Computed values

| Formula | Space group | System | Theory | Remark | Result |
|---|---|---|---|---|---|
| orthorhombic CdZn3S3Se | Pmm2, #25 | - | HSE06 hybrid DFT | - | calculated band-gap energy 2.6 eV |
| trigonal BeCdHgSe3 | P3m1, #156 | -0.5% biaxial strain parallel to (0001) | DFT (PBEsol) | doubtful: the gap is so narrow that the bands may be inverted | CBM effective mass 0.04 m0 |
| trigonal InB7P6As2 | P3m1, #156 | +0.8% biaxial strain parallel to (0001) | PBEsol+D3(BJ) | - | electronic density of states near the Fermi level (within about 0.4 eV) 0.116 states/eV per atom |
| monoclinic Ba2GeSe2S2 | P2_1/m, #11 | - | DFT (PBEsol) | - | formation energy per atom -1.4 eV atom⁻¹ |